Calculated properties

At the r2SCAN with spin–orbit coupling level, mobile holes (h⁺) in half-Heusler DyAuPb (remark: The undoped crystal's own electrons and holes change the coefficient by 10 μV/K or more up to 10²⁰ per cm³ at 300 K, up to 10²⁰ at 600 K and up to 10²⁰ at 900 K, and the second set's often at heavier doping and lower temperature too. Those values, of which some even have their sign reversed, hang on the overlap, and on giving electrons and holes the same relaxation time. r2SCAN can close a real gap. In the DFT code and without spin-orbit coupling, HSE06 gives these bands no gap) shows a (S²σ/τ)_max at T = 300 K of 2.5 ×10¹⁰ W/(m K² s), a (S²σ/τ)_max at T = 600 K of 9.0 ×10¹⁰ W/(m K² s) and a (S²σ/τ)_max at T = 900 K of 18 ×10¹⁰ W/(m K² s). According to r2SCAN+U, orthorhombic CaZnCo2F8 (space group Cmmm, orthorhombic) (at 300 K) has an ω at 50% κph accumulation of 71 cm^-1 and an ω at 90% κph accumulation of 213 cm^-1. At the r²SCAN level, CuMg2GaSe4 (space group I-42m) shows an rms vibrational amplitude of copper along a single axis at T = 298 K of 0.141 Å, an rms vibrational amplitude of magnesium along a single axis at T = 298 K of 0.118 Å, an rms vibrational amplitude of gallium along a single axis at T = 298 K of 0.105 Å and an rms vibrational amplitude of selenium along a single axis at T = 298 K of 0.105 Å. According to r²SCAN, triclinic CdGe2O5 (space group P-1, triclinic) (at 600 K) has a κph ∥ a of 2.3 W/(m·K), a lattice thermal conductivity κl in the b direction of 2.1 W/(m·K) and a lattice thermal conductivity κl in the c direction of 2.2 W/(m·K). At the r2SCAN with spin–orbit coupling level, mobile holes (h⁺) in orthorhombic TlBr2 (space group Pnna, orthorhombic) shows a Seebeck coefficient α for a doping density of 1e+18/cm³ at 900 K of 752 μV K⁻¹, a Seebeck coefficient α for a doping density of 1e+19/cm³ at 900 K of 554 μV K⁻¹, a Seebeck coefficient α for a doping density of 1e+20/cm³ at 900 K of 355 μV K⁻¹ and a Seebeck coefficient α for a doping density of 1e+21/cm³ at 900 K of 154 μV K⁻¹. At the r²SCAN level, orthorhombic BaSr3Ge2 (space group Pmc21, orthorhombic) shows a phonon cutoff frequency of 166 cm^-1, a maximum ωLO(Γ) of 166 cm^-1, a ⟨ωph⟩ of 96 cm^-1, a θD (from mean phonon frequency) of 184 K, a largest gap in the phonon spectrum of 0 cm^-1 and a zero-point energy of 17.9 meV atom⁻¹. According to r2SCAN+rVV10 and HSE06, orthorhombic OsOCl2 (space group Immm, orthorhombic) has a static k value of 17.7. According to r2SCAN with spin–orbit coupling, n-type conduction in monoclinic In3AsTe3 (space group Cm, monoclinic) (remark: The undoped crystal's own electrons and holes change the coefficient by 10 μV/K or more up to 10¹⁸ per cm³ at 300 K, up to 10¹⁹ at 600 K and up to 10¹⁹ at 900 K, and the second set's often at heavier doping and lower temperature too. Those values hang on the gap, and on giving electrons and holes the same relaxation time. r2SCAN usually makes a gap too narrow. HSE06 gives these bands a gap of 0.37 eV) has a Seebeck coefficient α for a doping density of 1e+18/cm³ at 600 K of -86 μV K⁻¹, a Seebeck coefficient α for a doping density of 1e+19/cm³ at 600 K of -108 μV K⁻¹ and a Seebeck coefficient α for a doping density of 1e+20/cm³ at 600 K of -65 μV K⁻¹. At the HSE level, the Mo 3d5/2 XPS peak of monoclinic CaMoO4 (calcium molybdate) (space group C2/m, monoclinic) shows a binding energy relative to the valence band maximum of 228.30 eV. At the r²SCAN level, RhSbS3 (space group Pnma) (at 600 K) shows a median velocity of phonons carrying heat along the best-conducting direction of 2.0 km/s and a median relaxation time of heat-carrying phonons along the highest-κ direction of 4.5 ps. At the r2SCAN and r2SCAN+rVV10 level, trigonal Mg3BiSb (space group P3m1, trigonal) (remark: signs depend on the cell's orientation) shows a r33 of -0.17 pm/V, a r51 of -0.16 pm/V, a r13 of 0.14 pm/V and a r22 of 0.10 pm/V. According to HSE06 with spin–orbit coupling, mobile holes (h⁺) in rock salt scandium nitride has a Seebeck coefficient α for a doping density of 1e+18/cm³ at 600 K of 582 μV K⁻¹, a Seebeck coefficient α for a doping density of 1e+19/cm³ at 600 K of 385 μV K⁻¹, a Seebeck coefficient α for a doping density of 1e+20/cm³ at 600 K of 198 μV K⁻¹ and a Seebeck coefficient α for a doping density of 1e+21/cm³ at 600 K of 63 μV K⁻¹.